Simulation summary

Crystal  Space group  Method  Result
C11H15N5S  #2  r2SCAN+rVV10  elastic constant (C11) 42.9 GPa; elastic constant (C12) 10.8 GPa; elastic constant (C13) 9.5 GPa; elastic constant (C22) 25.2 GPa; elastic constant (C23) 11.7 GPa; elastic constant (C33) 15.0 GPa
Ti6FeRu  #139  r2SCAN  log moment slope with log volume 5.24; hydrostatic bulk modulus 138 GPa